DFT results

r²SCAN-D4//ωB97X-D3(BJ) gives the gas-phase dissociation Mo(EtCp)2H2 → Mo(EtCp)2H + H (remark: not checked against measurements) a dissociation energy at 0 K of 2.76 eV. B2GP-PLYP-D3(BJ)//ωB97X-D3(BJ) gives the Ga(AsH<sub>3</sub>) + H channel of gas-phase GaH(AsH<sub>3</sub>) dissociation (remark: not checked against measurements) a dissociation energy at 0 K of 2.73 eV. PBE0-D3(BJ)//ωB97X-D3(BJ) gives the gas-phase dissociation TiF3(OH) → TiF2(OH) + F (remark: not checked against measurements) a dissociation energy at 0 K of 5.61 eV. ωB97M-V//ωB97X-D3(BJ) predicts that the gas-phase dissociation As2 → As + As (parent molecule: diarsenic) (remark: not checked against measurements) has a dissociation energy at 0 K of 3.63 eV. ωB97M-V//ωB97X-D3(BJ) predicts that the GeI<sub>2</sub> + Br channel of gas-phase GeBrI<sub>2</sub> dissociation (remark: not checked against measurements) has a dissociation energy at 0 K of 1.57 eV. ωB97M-V//ωB97X-D3(BJ) gives the removal of OH from gaseous MoCl<sub>4</sub>(OH) to leave MoCl<sub>4</sub> (remark: not checked against measurements) a dissociation energy at 0 K of 2.39 eV. ωB97M-V//ωB97X-D3(BJ) predicts that the removal of OAc from gaseous Mo(OAc)<sub>3</sub> to leave Mo(OAc)<sub>2</sub> (remark: not checked against measurements) has a dissociation energy at 0 K of 4.29 eV. B2GP-PLYP-D3(BJ)//ωB97X-D3(BJ) predicts that the gas-phase dissociation MoMeF4 → MoF4 + CH3 (remark: not checked against measurements) has a dissociation energy at 0 K of 1.85 eV. CCSD(T)//ωB97X-D3(BJ) predicts that the gas-phase dissociation MoCl2(OEt) → MoCl(OEt) + Cl (remark: not checked against measurements) has a dissociation energy at 0 K of 4.21 eV. PBE0-D3(BJ)//ωB97X-D3(BJ) gives the gas-phase dissociation Ta(NtBu)Br → TaBr + NtBu (remark: not checked against measurements; includes a large, rough spin-orbit shift; a ground state's spin is unsure) a dissociation energy at 0 K of 6.03 eV. PBE0-D3(BJ)//ωB97X-D3(BJ) gives the Hf(NH<sub>2</sub>)<sub>3</sub> + Cl channel of gas-phase HfCl(NH<sub>2</sub>)<sub>3</sub> dissociation (remark: not checked against measurements) a dissociation energy at 0 K of 5.43 eV. PBE0-D3(BJ)//ωB97X-D3(BJ) predicts that the gas-phase dissociation GaHMeCl → GaHMe + Cl (remark: not checked against measurements) has a dissociation energy at 0 K of 4.59 eV. B2GP-PLYP-D3(BJ)//ωB97X-D3(BJ) predicts that the ZrH + H channel of gas-phase ZrH<sub>2</sub> dissociation (remark: not checked against measurements; a ground state's spin is unsure) has a dissociation energy at 0 K of 2.99 eV. ωB97M-V//ωB97X-D3(BJ) predicts that the gas-phase dissociation FeCpH → FeH + Cp (remark: not checked against measurements; unsure, as CCSD(T) disagrees) has a dissociation energy at 0 K of 3.56 eV. r²SCAN-D4//ωB97X-D3(BJ) gives the gas-phase dissociation PH(OH) → PH + OH (remark: not checked against measurements) a dissociation energy at 0 K of 3.72 eV. B2GP-PLYP-D3(BJ)//ωB97X-D3(BJ) gives the gas-phase dissociation GeHEt2 → GeEt2 + H (remark: not checked against measurements) a dissociation energy at 0 K of 2.28 eV. PBE0-D3(BJ)//ωB97X-D3(BJ) gives the CrOBr + O channel of gas-phase CrO<sub>2</sub>Br dissociation (remark: not checked against measurements; the double hybrid and the other functionals disagree) a dissociation energy at 0 K of 4.22 eV. r²SCAN-D4//ωB97X-D3(BJ) predicts that the gas-phase dissociation CuCl(C2Me2) → CuCl + MeC≡CMe (C2Me2: 2-butyne) (remark: not checked against measurements) has a dissociation energy at 0 K of 2.14 eV. r²SCAN-D4//ωB97X-D3(BJ) gives the gas-phase dissociation GeMe2(OMe) → GeMe2 + OCH3 (remark: not checked against measurements; a structure keeps a stray imaginary mode) a dissociation energy at 0 K of 2.69 eV. PBE0-D3(BJ)//ωB97X-D3(BJ) gives the gas-phase dissociation SnMe3(NH2) → SnMe2(NH2) + CH3 (remark: not checked against measurements) a dissociation energy at 0 K of 2.76 eV. PBE0-D3(BJ)//ωB97X-D3(BJ) predicts that the Ni(OH) + F channel of gas-phase NiF(OH) dissociation (remark: not checked against measurements) has a dissociation energy at 0 K of 5.06 eV. PBE0-D3(BJ)//ωB97X-D3(BJ) predicts that the gas-phase dissociation InCl2(NEt2) → InCl2 + NEt2 (remark: not checked against measurements) has a dissociation energy at 0 K of 2.21 eV. ωB97M-V//ωB97X-D3(BJ) gives the Co(CO)<sub>2</sub> + Cl channel of gas-phase CoCl(CO)<sub>2</sub> dissociation (remark: not checked against measurements; the double hybrid and the other functionals disagree) a dissociation energy at 0 K of 3.96 eV. PBE0-D3(BJ)//ωB97X-D3(BJ) gives the removal of NH<sub>2</sub> from gaseous IrF(NH<sub>2</sub>) to leave IrF (remark: not checked against measurements; includes a large, rough spin-orbit shift; a ground state's spin is unsure) a dissociation energy at 0 K of 3.73 eV.